{"compound": "Se2 Zr1", "system": "2D slab", "method": "LDA (VWN)", "calculated band gap [eV]": 0.27}